Calculated properties

formula  space group  case  method  remark  result
Al8Mo3  C2/m  jump of one host Mo atom into a neighboring Mo vacancy, 3.33 Å jump with fractional vector -0.19, 0, -0.32, from the 4i Mo site to an equivalent one, cell with β = 101°  PBEsol + a wind-force scattering model  the same calculation in r2SCAN missed its lab check; the scattering model may not suit this case; may be far off, as the crystal has few carriers; the calculated sign isn't robust; its sign is often wrong in transition metals  electromigration wind-force coefficient K, Z*_wind × ρ, with j parallel to the jump vector (negative = force in the direction of electron flow) 3511 μΩ·cm
β-Si3N4(0001) with surface densities of 6.0 NH2/nm² and 6.0 NH/nm²  -  etch step (*N)2(*NH)Si(NH2) + HF(g) → (*N)2SiF(NH2)···*NH2 (HF adding across the Si-N back bond (to *NH), with a neighbouring group of the surface as the proton's relay), 1.50 nm² cell  transition-state theory on HSE06-D3(BJ)//r²SCAN+rVV10  r2SCAN+rVV10 missed its lab check on barriers  log10 of the rate per vacant site in s⁻¹ for barrier crossing from the gas phase, 1 Torr and 250 °C -5.4; log10 of the rate per vacant site in s⁻¹ for barrier crossing from the gas phase, 1 Torr and 600 °C -2.4; log10 of the first-order rate constant in s⁻¹ for reaction of the adsorbed reactant at 25 °C -12.5; log10 of the first-order rate constant in s⁻¹ for reaction of the adsorbed reactant at 250 °C -1.9; log10 of the first-order rate constant in s⁻¹ for reaction of the adsorbed reactant at 600 °C 3.8
TiSi  Pnma, no. 62  H interstitial migration, no tunneling, in the slowest direction, along [001]  RPBE + harmonic transition-state theory on rescaled r²SCAN geometries and vibrations  not checked against measurements  log10 diffusivity (m²/s, T = 100 °C) -17.0; log10 diffusivity (m²/s, T = 400 °C) -12.1; log10 diffusivity (m²/s, T = 800 °C) -9.8; Arrhenius activation energy E_a of diffusion at 400 °C 0.81 eV; log₁₀[D₀/(m² s⁻¹)] at 400 °C -6.0
an isolated pair of neutral Ge and Re atoms  -  lowest electronic state found, relative to the separate atoms  scalar-relativistic r²SCAN  not checked against measurements; lacks spin-orbit coupling, which matters here  two-body interaction energy at 1.6 Å separation 9.327 eV; two-body interaction energy at 1.8 Å separation 0.841 eV; two-body interaction energy at 2 Å separation -2.431 eV; two-body interaction energy at 2.2 Å separation -3.348 eV
vapor-phase elimination of atomic I from SnBrI3 to give SnBrI2  -  -  PBE0-D3(BJ)//ωB97X-D3(BJ)  not checked against measurements  dissociation energy at 0 K 2.28 eV
clean cobalt (0001) surface  -  ordered monolayer of the alkyne C10H18 (R-C≡CH → RCC* + ½ H2, R = octyl), 4.76 molecules per nm², 1 per cell  r²SCAN+rVV10 on rev-vdW-DF2 geometries  not checked against measurements  reaction energy per molecule relative to the uncoated surface and gas-phase molecules (negative = favorable) -2.56 eV; substrate workfunction (WF) before SAM deposition 5.12 eV
amorphous In-Ga oxide (In:Ga = 1:5)  -  O atom (neighbours Ga at 1.82 Å (which has 4 O), Ga at 1.83 Å (4 O), In at 2.14 Å (4 O); 5.56 Å from the defect) at an O vacancy holding one H (charge 0; as H on metal; the missing O was bonded to 1 In and 2 Ga; nearest metals Ga at 1.8 Å, In at 2.1 Å, Ga at 2.7 Å, Ga at 3.5 Å and Ga at 3.6 Å)  HSE06 on r²SCAN geometries  a learned potential made the glass; it may ionize in a larger cell; this form is never the stable one in HSE06  s-orbital spin population in the atom's PAW sphere 0.020 electrons; on-site p spin magnetisation within the PAW radius 0.029 electrons
4H-SiC(000-1), otherwise H-terminated  -  reaction SiH2Cl2(g) → SiH2Cl* + Cl* (dissociative adsorption) at two neighbouring top atoms (bare C and bare C), 0.98 nm² cell  RPBE//r²SCAN+rVV10  not checked against measurements  ΔE_rxn from the separated reactants to the product -1.76 eV